Computed values

Crystal, Case, Theory, Remark, Result
"NiAl(110) / TaN(0001) (WC type, Ta-terminated) coincidence interface containing interstitial O", "1 solute per 1.51 nm², 13:20 surface unit cell match, twist angle 16.1°, TaN strain 1.5% and -0.6%", DFT-PBEsol, "the same calculation in r2SCAN missed its lab check; an idealized interface, with no sites tried inside the TaN; the conductor would break within itself first", Rice-Wang change in the work of separation per solute atom (negative if embrittling) (solute on the TaN fracture surface) -2.48 eV
interstitial H at the metastable form of the coincidence interface of Si-terminated NiSi2(111) with N-terminated TiN(111), "1 solute per 0.88 nm², 7:12 surface unit cell match, twist angle 10.9°, TiN strain -2.8% and -2.8%", DFT-r2SCAN, "this method missed its lab check; an idealized interface, with no sites tried inside the TiN; the clean interface may be only metastable; the conductor would break within itself first; the fracture surfaces are metastable", Rice-Wang change in the work of separation per solute atom (negative if embrittling) (solute on the TiN fracture surface) -1.50 eV; change in the work of separation per area (solute on the TiN fracture surface) -0.27 J/m²
N interstitial at the coincidence-site-lattice interface between RuAl(110) and Ti-terminated TiN(111), "1 solute per 1.64 nm², 13:21 surface unit cell match, twist angle 11.3°, TiN strain 1.7% and -1.2%", DFT-r2SCAN, "this method missed its lab check; an idealized interface, with no sites tried inside the TiN; the conductor would break within itself first", Rice-Wang change in the work of separation per solute atom (negative if embrittling) (solute on the TiN fracture surface) -0.77 eV; change in the work of separation per area (solute on the TiN fracture surface) -0.08 J/m²
B interstitial at the coincidence-lattice interface between Al3Sc(111) and Ru(0001), "A = 0.87 nm² per solute, coincidence lattice of 3:13 surface meshes, azimuthal rotation 16.1°, Ru strained by 2.7% and 2.7%", DFT-PBEsol, "the same calculation in r2SCAN missed its lab check; an idealized interface, with no sites tried inside the Ru; the conductor would break within itself first", Rice-Wang change in the work of separation per solute atom (negative if embrittling) (solute on the Al3Sc fracture surface) 0.61 eV
O at the Σ11 (113)[1-10] symmetric tilt grain boundary in fcc Cu, one solute atom per 0.85 nm², DFT-PBEsol, only its sign in r2SCAN was checked against measurements, Rice-Wang change in the work of separation per solute atom (negative if embrittling) (solute at its most stable site on either fracture surface) -1.33 eV
interfacial O at coincident Ru(0001)/3C-SiC(111) (Si-terminated), "1 solute per 0.76 nm², 4:3 surface unit cell match, twist angle 30°, SiC strain 1.4% and 1.4%", DFT-r2SCAN, "this method missed its lab check; an idealized interface, with no sites tried inside the SiC", Rice-Wang change in the work of separation per solute atom (negative if embrittling) (solute on the Ru fracture surface) -1.52 eV; change in the work of separation per area (solute on the Ru fracture surface) -0.32 J/m²
Sn solute at the Σ5(210)[001] STGB in bcc Mo, 1 solute atom per 0.89 nm², DFT-r2SCAN, only its sign was checked against measurements, Rice-Wang change in the work of separation per solute atom (negative if embrittling) (solute left where the cleavage finds it) -1.44 eV; change in the work of separation per area (solute left where the cleavage finds it) -0.26 J/m²
P_Si substitutional defect at the (103) symmetric [010]-tilt grain boundary in C11b MoSi2, 1 solute atom per 0.99 nm², DFT-PBEsol, not checked against measurements, Rice-Wang change in the work of separation per solute atom (negative if embrittling) (solute at its most stable site on either fracture surface) -0.82 eV
O at the (21-31) twin boundary in hcp Ru, one solute atom per 0.93 nm², RPBE, only its sign in r2SCAN was checked against measurements, Rice-Wang change in the work of separation per solute atom (negative if embrittling) (solute at its most stable site on either fracture surface) -2.51 eV
S at the coincidence interface of Cu(111) with Si-terminated 3C-SiC(111), "one solute atom per 0.72 nm², matched at 13:9 surface cells, rotated by 13.9°, SiC strained by -1.4% and -1.4%", DFT-PBEsol, "the same calculation in r2SCAN missed its lab check; an idealized interface, with no sites tried inside the SiC; the conductor would break within itself first", Rice-Wang change in the work of separation per solute atom (negative if embrittling) (solute on the Cu fracture surface) -0.82 eV
P at the Σ3 (111)[1-10] symmetric tilt grain boundary in fcc Ir, one solute atom per 0.77 nm², DFT-r2SCAN, only its sign was checked against measurements, Rice-Wang change in the work of separation per solute atom (negative if embrittling) (solute left where the cleavage finds it) -1.63 eV; change in the work of separation per area (solute left where the cleavage finds it) -0.34 J/m²
interstitial O at the Σ3 (111)[1-10] symmetric tilt grain boundary in CsCl-type RuAl, one solute atom per 0.62 nm², DFT-PBEsol, not checked against measurements; the fracture surfaces are metastable, Rice-Wang change in the work of separation per solute atom (negative if embrittling) (solute left where the cleavage finds it) -1.43 eV
Σ3 (112)[1-10] symmetric tilt CSL boundary in CsCl-type NiAl with Ni substituted by Zn, 1 solute atom per 0.80 nm², DFT-PBEsol, not checked against measurements, Rice-Wang change in the work of separation per solute atom (negative if embrittling) (solute at its most stable site on either fracture surface) -0.97 eV
boron at the coincidence-lattice interface between Rh(111) and the N-terminated (000-1) face of wurtzite-structure AlN, "1 solute per 0.75 nm², 4:3 surface unit cell match, twist angle 30°, AlN strain -0.1% and -0.1%", DFT-r2SCAN, "this method missed its lab check; an idealized interface, with no sites tried inside the AlN", Rice-Wang change in the work of separation per solute atom (negative if embrittling) (solute on the Rh fracture surface) 0.07 eV; change in the work of separation per area (solute on the Rh fracture surface) 0.01 J/m²
interfacial Ti at coincident Mo(001)/TiN(001), "1 solute per 0.79 nm², 8:9 surface unit cell match, twist angle 45°, TiN strain -0.7% and -0.7%", RPBE, "the same calculation in r2SCAN missed its lab check; an idealized interface, with no sites tried inside the TiN", Rice-Wang change in the work of separation per solute atom (negative if embrittling) (solute on the TiN fracture surface) 3.50 eV
interstitial H at the metastable form of the coincidence interface of Al-terminated θ-CuAl2(001) with N-terminated WC-type TaN(0001), "1 solute per 1.08 nm², 3:15 surface unit cell match, twist angle 15°, TaN strain 0.1% and -3.7%", RPBE, "the same calculation in r2SCAN missed its lab check; an idealized interface, with no sites tried inside the TaN; the clean interface may be only metastable; a lower structure may exist; the fracture surfaces are metastable; the conductor would break within itself first", Rice-Wang change in the work of separation per solute atom (negative if embrittling) (solute on the TaN fracture surface) -1.10 eV